monoclinic SrZn2(AsO4)2 in P21/c, Zn vacancy defect, site 4e at 0.43 0.07 0.72
functional: r2SCAN with HSE06 band edges
remark: further charges may be stable
free-to-bound emission linewidth at 300 K (electron capture in charge state -1): 0.75 eV